[SOGGA] Ag3CaSr2 (10-10) surface (space group No. 164), 9.3 Å thick film (remark: doubtful: it includes the strain energy of another functional's geometry): specific surface energy = 0.7 J m⁻²
[SevenNet-0 (machine-learned potential)] Ga4Rh (101) surface (space group No. 114), 7.9 Å thick film (remark: doubtful: the cells may differ in a second way, such as a distortion that only some of them made, so their differences needn't come from the stated change): specific surface energy = 0.5 J m⁻²
[MACE-MPA-0 (machine-learned potential)] BrTe2ThTl (100) surface (space group No. 11), 9.1 Å thick film: specific surface energy = 0.0 J m⁻²
[GGA-PBEsol] PSb2Y3 (100) surface (space group No. 139), 6.3 Å thick film: specific surface energy = 1.3 J m⁻²
[GGA-PBEsol] AuCu5Sn6 (11-20) surface (space group No. 148), 7.2 Å thick film: specific surface energy = 0.9 J m⁻²
[SCAN] MgAg2SiTe4 (space group I-42m), (100) surface, 15.7 Å film (remark: doubtful: it includes the strain energy of another functional's geometry): specific surface energy = 0.5 J m⁻²
[rev-vdW-DF2] InIr2Nb2 (100) surface (space group No. 127), 7.7 Å thick film (remark: doubtful: it includes the strain energy of another functional's geometry): specific surface energy = 2.5 J m⁻²
[r²SCAN] NiPtRu2 (11-20) surface (space group No. 160), 5.3 Å thick film: specific surface energy = 2.6 J m⁻²